Simulation summary

Task: estimate the r²SCAN+rVV10 result for a (001)-oriented surface of CaHf2SnS6 in C2/m (another cut of the same face) (remark: may be polar).
Answer: surface energy γ 0.50 J m-2

Task: estimate the DFT (r2SCAN) result for the (001) surface of La3NiBi in Pnma (no spin).
Answer: surface energy γ 0.74 J m-2

Q: What does DFT (r2SCAN) give for a (10-10)-oriented surface of OsPd11Au4Sn16 in P-3m1?
A: The surface energy γ is 0.94 J m-2.

Task: estimate the DFT (r2SCAN) result for a (100)-oriented surface of Cu2CdGe3S8 in C2.
Answer: surface energy γ 0.33 J m-2

Task: estimate the DFT (r2SCAN) result for a (11-29)-oriented surface of Ca2Ir5Ga2 in R-3m.
Answer: surface energy γ 1.65 J m-2

Q: What does DFT (r2SCAN) give for a (100)-oriented surface of PbCd2O4 in Pbam?
A: The surface energy γ is 1.10 J m-2.

Task: estimate the DFT (r2SCAN) result for a (101)-oriented surface of B2CS in I-42d (remark: may be polar).
Answer: surface energy γ 1.92 J m-2

Q: What does DFT (r2SCAN) give for a (100)-oriented surface of RuSi2 in C2/m?
A: The surface energy γ is 1.82 J m-2.

Task: estimate the r²SCAN+rVV10 result for the (001) surface of In5Bi3O in I4/mcm.
Answer: surface energy γ 0.44 J m-2

Task: estimate the DFT (LDA) result for a (111)-oriented surface of Zr5In7Al5Sn3 in F222.
Answer: surface energy γ 1.31 J m-2

Task: estimate the r²SCAN+rVV10 result for a (201)-oriented surface of KLiAgSbS4 in P-421m (remark: perhaps lowered by a distortion).
Answer: surface energy γ 0.40 J m-2

Q: What does DFT (r2SCAN) give for a (100)-oriented surface of BeSiAs2 in Pna21?
A: The surface energy γ is 0.89 J m-2.

Q: What does DFT (r2SCAN) give for a (107)-oriented surface of TaW2Mo2 in I4/mmm?
A: The surface energy γ is 3.48 J m-2.

Q: What does DFT (r2SCAN) give for a (101)-oriented surface of Cs4KTiWO3F9 in Pm?
A: The surface energy γ is 0.21 J m-2.

Task: estimate the DFT (r2SCAN) result for a (111)-oriented surface of NaBiTi2O6 in I4mm.
Answer: surface energy γ 1.01 J m-2

Task: estimate the DFT (r2SCAN) result for a (101)-oriented surface of Ca9Si4O16(O2) in P21/c.
Answer: surface energy γ 1.10 J m-2

Q: What does DFT (r2SCAN) give for a (10-11)-oriented surface of Pb3CuRu4O14 in R-3m?
A: The surface energy γ is 0.98 J m-2.

Q: What does DFT (PBEsol) give for a (02-21)-oriented surface of Pt14CuGe in R3m?
A: The surface energy γ is 1.87 J m-2.

Task: estimate the DFT (r2SCAN) result for a (010)-oriented surface of NaTl3Cr2V2Cl12 in P1 (remark: perhaps lowered by a distortion).
Answer: surface energy γ 0.12 J m-2

Q: What does DFT (r2SCAN) give for a (102)-oriented surface of Zr2Ni2H5 in Amm2 (spin-restricted)?
A: The surface energy γ is 1.44 J m-2.

Task: estimate the DFT (r2SCAN) result for a (310)-oriented surface of Y5Pt2In4 in Pbam (remark: perhaps lowered by a distortion).
Answer: surface energy γ 1.23 J m-2

Q: What does DFT (r2SCAN) give for a (11-4)-oriented surface of Ba2Ca3Si2N6 in C2/m?
A: The surface energy γ is 0.79 J m-2.

Task: estimate the DFT (r2SCAN) result for a (111)-oriented surface of CdRh2S4 in Fd-3m.
Answer: surface energy γ 1.06 J m-2

Task: estimate the DFT (r2SCAN) result for the (001) surface of UW23N48 in C222 (remark: may be polar).
Answer: surface energy γ 1.26 J m-2

Q: What does DFT (r2SCAN) give for a (20-21)-oriented surface of YZrRe3Os in P63mc?
A: The surface energy γ is 2.67 J m-2.

Task: estimate the DFT (r2SCAN) result for a (001)-oriented surface of Al5Si18C20PN4 in Pm (remark: may be polar).
Answer: surface energy γ 3.36 J m-2

Q: What does r²SCAN+rVV10 give for the (10-1) surface of Ti5Fe2Ru8Sn2Si3 in C2/m (no spin)?
A: The surface energy γ is 3.08 J m-2.

Task: estimate the DFT (r2SCAN) result for a (001)-oriented surface of CuGe12Si16P3 in P1 (remark: may be polar).
Answer: surface energy γ 1.09 J m-2

Task: estimate the DFT (r2SCAN) result for a (10-1)-oriented surface of GeAs2O5 in P21.
Answer: surface energy γ 0.10 J m-2

Task: estimate the DFT (r2SCAN) result for the (103) surface of Hf2Ni2AlSb in I-42d (no spin).
Answer: surface energy γ 2.12 J m-2

Task: estimate the DFT (r2SCAN) result for the (101) surface of Fe3AlN4 in P-4m2 (remark: may be polar).
Answer: surface energy γ 1.95 J m-2

Q: What does DFT (LDA) give for a (321)-oriented surface of Ni4Al3Ge in Im-3m (spin-restricted)?
A: The surface energy γ is 1.78 J m-2.